First-principles data

According to PBEsol, monoclinic Y$_6$ScInN$_8$ in C2/m, #12 (+1% (001) biaxial strain) has an atomic volume of 14 Å³ per atom. At the vdW-DF2 level, rhombohedral arsenious oxide in R3m, #160 (remark: doubtful: it relaxed to a cell whose proportions differ from the given one's by over 8%) shows a theoretical band gap E$_g$ of 2.5 eV. In the lab, As2O3 (monoclinic, P21/c) shows a band gap of 4.0 eV. According to PBEsol, tetragonal Cr$_2$NiZn in P4/mmm, #123 has an electronic DOS in a window of about ±0.4 eV centered on the Fermi energy of 0.768 states/eV per atom, a maximum local spin moment of 1.862 Bohr magnetons, a magnetocrystalline anisotropy energy (positive for an easy axis) of -0.037 meV per atom, a volumetric magnetocrystalline anisotropy K$_{mc}$ (positive for easy axis, negative for easy plane) of -0.505 MJ/m³, an orbital contribution to the magnetic moment of the most magnetic element of -0.008 Bohr magnetons and a Voigt–Reuss–Hill shear modulus of 52.62 GPa. According to HSE06, hexagonal Y$_2$InC in P6$_3$/mmc, #194 has a bulk elastic modulus of 73 GPa.